crystal; system; theory; remark; result
(101)-oriented alpha-cristobalite SiO2 with 4.9 Q3 Si-OH surface sites per nm²; band of the umbrella of CH3 bonded to Al (one mode per cell) at the reacting site after the step O-SiMe3* + AlMe2(OiPr) → O-AlMe(OiPr)* + SiMe4 (earlier: SiMe3(NMe2) binds at O-H and loses NMe2 as HNMe2), in-plane cell area of 1.6 nm²; rev-vdW-DF2; "such values missed their lab check in r2SCAN+rVV10; the product may have lower forms"; band position (harmonic approximation) 1199 cm⁻¹
reaction Cu(P(CH3)3)* → Cu* + P(CH3)3* on Al/Cu-terminated θ-CuAl2(101); -; harmonic transition-state theory on optB88-vdW//rev-vdW-DF2; the same calculation in rev-vdW-DF2 missed its lab check on barriers; "log10(k1/s⁻¹), forward step, T = 200 °C 5.1; log10(k1/s⁻¹), forward step, T = 300 °C 6.4; log10(k1/s⁻¹), forward step, T = 400 °C 7.3; log10 of the reverse rate constant in s⁻¹ at 300 °C, per site at unit coverages 9.0"